Computed values

Ga₂B₆N₅P₃ (#156) (using the Al₂B₆N₅P₃ cell parameters) was studied in DFT-r2SCAN, where its theoretical smallest valence-to-conduction band gap at the same k-point equals 0.627 eV. Within DFT-PBEsol, YAuSnS3 (Cmcm) (+1.5% biaxial strain in the (001) plane) is found to have a theoretical smallest valence-to-conduction band gap at the same k-point of 0.920 eV. Within DD-PBE0, Cd₃PCl₃ (#6) (using the Cd₃AsCl₃ cell parameters) is found to have a theoretical smallest valence-to-conduction band gap at the same k-point of 2.920 eV. Within DFT-HSE06, Rb2AuBr7 (I4/mmm) is found to have a theoretical smallest valence-to-conduction band gap at the same k-point of 2.222 eV and a hole conductivity effective mass (directional harmonic mean) of 0.779 mₑ.